Calculations on La6TcO12 [R-3] with r2SCAN meta-GGA (remark: the magnetic order is undecided) yield a max. atomic moment of 0.56 μB, a magnetisation μ0M of 0.04 T and a ferromagnetic stabilization energy relative to the lowest competing magnetic order of 0.1 meV per magnetic atom.